Calculated properties

Q: What does GGA-PBEsol give for the (100) Ta2W2CN3 surface in Imm2 (7.3 Å thin film)?
A: The vacuum work function is 4.65 eV.

Q: What does GGA-PBE give for a neutral Ga-on-Al antisite (site 1 of 3) in GaAl3O6 in R3 (40-atom cell)?
A: The avg. 1NN radial relaxation around the defect (+ outward, − inward) is 0.058 angstrom and the largest atomic shift in the host crystal is 0.074 angstrom.

In the lab, HAlO2 (boehmite, Cmcm) shows a mean surface energy of 0.5 J/m².
Q: What does GGA-PBEsol give for the (010) surface of diaspore (HAlO2) in Pnma (7.1 Å film)?
A: The specific surface energy is 1.83 J/m2.

Task: estimate the GGA-PBEsol result for the (100) CeAsS surface in P4/nmm (3.9 Å thin film).
Answer: net magnetic moment μ 0.22 μB/atom

When Au (fcc, Fm-3m) is measured, the mean surface energy is 1.4 J/m².
Q: What does RPBE give for the (001) Au surface in Fm-3m (8.2 Å thin film) (remark: doubtful: it includes the strain energy of another functional's geometry)?
A: The specific surface energy is 0.56 J/m2.

Task: estimate the MACE-MPA-0 (machine-learned potential) result for Ba2Pb2Zr3NbO12 in I4mm (remark: doubtful: the cell and its end members may not have kept one structure).
Answer: formation energy referenced to the P4/mmm phases of BaPbNb2O6 and BaPbZr2O6 -16.31 meV atom⁻¹

Task: estimate the HSE result for In-site Pb (Pb(In)) in InGaSe2 in P-6m2 (12.5% Pb doping).
Answer: theoretical HOMO-LUMO gap 0.000 eV

Q: What does r²SCAN give for the (110) CsKF2 surface in P4/mmm (5.7 Å thin film)?
A: The specific surface energy is 0.13 J/m2.

Q: What does vdW-DF-cx give for a neutral Au vacancy in MnAu2 in I4/mmm (27-atom cell)?
A: The DOS within ~0.4 eV of EF is 0.392 states/eV per atom, the spin polarization P close to the Fermi level is -16.45 %, the net spin magnetization integrated over the cell is 36.22 Bohr magnetons and the largest single-site spin moment (m_max) is 4.066 Bohr magnetons.

Task: estimate the PBE+D3(BJ) result for a 2D sheet of alpha-SnO in P4/nmm (1L).
Answer: mean nearest-neighbor separation 2.246 angstrom, distance between the outermost atomic planes 2.364 angstrom and a-axis lattice constant 3.820 angstrom

Task: estimate the MS2 result for a neutral Cu interstitial in InGaAl2N4 in Pm (32-atom cell, from the pure elements) (remark: doubtful: it includes the strain energy of another functional's geometry).
Answer: defect formation energy 5.01 eV

Q: What does HSE give for a 2D sheet of BiSbSe3 in R3m (3 ML)?
A: The theoretical band gap is 0.55 eV.